| formula | space group | case | theory | remark | CBM effective mass [m_0] |
|---|---|---|---|---|---|
| PbMg2Se2Te | No. 71 | +2.25% [001] uniaxial strain, lateral dimensions fixed | DFT-PBEsol | - | 0.31 |
| bismuth orthoniobate | No. 36 | uniaxial strain ∥ [100]: +2% | DFT-r2SCAN | - | 0.89 |
| C4H6O2Se2 | No. 2 | keeping the C4H6O2S2 lattice | r2SCAN+D3(BJ) | doubtful | 3.42 |
| RbHgNO3Cl2 | No. 194 | - | DFT-r2SCAN | - | 1.09 |
| C2N2S3 | No. 62 | pressurized to 6 GPa | optPBE-vdW | - | 0.69 |
| KBaAgHfS4 | P-42c | - | DFT (LDA) | - | 0.72 |
| KBaP | F-43m | - | SOGGA | - | 0.26 |
| PbCO3 | Pmmn | - | r2SCAN+rVV10 | - | 1.54 |
| MnSTe | No. 216 | - | DFT-HSE06 | - | 0.41 |
| Pb3SnCd2S6 | No. 164 | - | DFT-PBEsol | doubtful | 0.20 |
| CaPbMo2O8 | I-4 | - | SCAN | - | 2.01 |
| Mg2V2O7 | P-1 | - | DFT-r2SCAN | doubtful | 6.31 |
| SnWO5 | No. 5 | uniaxial strain ∥ [010]: +2% | DFT-r2SCAN | - | 1.34 |
| thallous nitrite | No. 152 | -2.4% (0001) biaxial strain | DFT-PBEsol | - | 0.89 |
| Sr3Bi2O8 | No. 166 | - | mBJ | - | 0.47 |
| Li2SiSO6 | No. 146 | - | DFT-HSE06 | - | 0.88 |